First-principles data

Task: estimate the r2SCAN+U result for A-site-ordered perovskite LaMn3Cr4O12 (remark: without LO-TO splitting).
Answer: top optical phonon 659 cm-1